Calculated properties

When an interstitial H atom in La2MoO6 (I41/acd) is calculated with DD-RSH-CAM, the charge-state transition level (0/+1) referenced to the VBM is 4.03 eV, the charge-state transition level (0/+1) under the CBM is 1.12 eV, the charge-state transition level (−1/0) referenced to the VBM is 4.65 eV and the charge-state transition level (−1/0) under the CBM is 0.49 eV.
When a (001)-oriented surface of Ba3Zr2S7 (I4/mmm) (top layer S, then Ba, from the bulk band edges) is calculated with r2SCAN+rVV10, the E_vac − E_VBM is 4.5 eV.
When a complex of an interstitial N atom and a C antisite on the Si site in 4H-silicon carbide (P63mc) is calculated with HSE06 (remark: the host may rearrange around C_Si–N_i(+3); C_Si–N_i(+2) can rearrange into a lower defect; the host may rearrange around C_Si–N_i(+2); C_Si–N_i can rearrange into a lower defect), the charge-state transition level (+2/+3) referenced to the VBM is 0.35 eV and the charge-state transition level (+2/+3) under the CBM is 2.79 eV.
When an Al self-interstitial in Ca3AlN3 (P21/c) (growth conditions most conducive to defect formation) is calculated with r2SCAN with HSE06 band edges, the E_form (E_F at midgap) is 3.72 eV.
We ran r2SCAN+U on a random alloy of CaV0.25Zr0.75O3 (Pnma) and found that its mean abs. μ_spin in V spheres is 0.78 Bohr magnetons.
When a dilute Bi solute in awaruite (FeNi3) is calculated with r²SCAN (remark: it replaces Fe; with a chemical potential of -0.51 eV for the replaced atom), the heat of solution with respect to the pure elemental solute is 1.67 eV.
When F vacancy in Rb2NaAl6F21 (C2) (site 4c at 0.14 0.72 0.12) is calculated with HSE06 (remark: By its imaginary polar vibration the perfect crystal would distort at 0 K, and these numbers are for the undistorted form), the charge-state transition level (0/+1) referenced to the VBM is 7.38 eV, the charge-state transition level (0/+1) under the CBM is 2.19 eV, the charge-state transition level (−1/0) referenced to the VBM is 8.24 eV and the charge-state transition level (−1/0) under the CBM is 1.33 eV.
We ran r2SCAN with HSE06 band edges on substitutional La on the Sr site in SrY2Si3O10 (P-1) (remark: further charges may be stable) and found that its number of unpaired spins in charge state +1 is 0.00 and its number of unpaired spins in charge state 0 is 1.
We ran r2SCAN with HSE06 band edges on a Cu antisite on the Ga site in CuBeGaSe3 (Cm) (remark: further charges may be stable) and found that its charge-state transition level (−2/−1) referenced to the VBM is 1.12 eV and its charge-state transition level (−2/−1) under the CBM is 0.68 eV.
When the (100) surface of MnRhSi (Pnma) (ending in Mn over Rh) is calculated with r²SCAN, the E_vac − E_F is 3.9 eV.
We ran HSE06 on MnC10O2N8H8 (P-1) and found that its computed electronic band gap of a single layer is 2.60 eV.
When a (131)-oriented surface of Mg5ZnO6 (C2/m) (top layer Mg5ZnO6, then Mg5ZnO6, from the bulk band edges) is calculated with HSE06, the conduction band minimum below the vacuum level is 0.4 eV.
We ran r2SCAN with HSE06 band edges on substitutional O on the Sb site in Zr2Pt2GaSb (I-42d) (remark: further charges may be stable) and found that its E_ZPL (hole capture, initial charge -2) is 0.99 eV, its reorganization energy for hole capture by the q = -2 defect is 0.10 eV, its mean phonon energy of the q → q + 1 hole-capture transition with q = -2 is 23 meV, its lower-bound estimate of the Huang–Rhys parameter S for hole trapping in charge state -2 is 4.6, its ΔE_b (classical, nonradiative hole capture, q = -2) is 1.91 eV and its peak photon energy emitted if hole capture by the -2 charge state is radiative is 0.89 eV.
We ran HSE06 on a (101)-oriented surface of C11H18CdO10 (P-1) (top layer H (out of CdC11H5O5), then a half layer of H, O, 2 H, 2 H, a half layer of H, 2 O, CdC11H4O5 (out of CdC11H5O5) and 3 H, from the bulk band edges) and found that its E_vac − E_VBM is 5.9 eV.
We ran r2SCAN with HSE06 band edges on Al on Si's site in beta-Ca2SiO4 (P21/c) (in the growth that favours it most) and found that its E_f(q = +1, E_F = E_VBM) is 1.53 eV, its E_f(q = 0, E_F = E_VBM) is 1.45 eV and its E_f(q = -1, E_F = E_VBM) is 2.90 eV.
When a (10-12)-oriented surface of K6Na3AlSb4 (P63/mmc) (top layer a half layer of K, then Sb, from the bulk band edges) is calculated with HSE06, the conduction band minimum below the vacuum level is 1.6 eV.